LaLuMgO₄ in I4mm, at a pressure of 6 GPa; PBEsol; volume 12.0 Å³/atom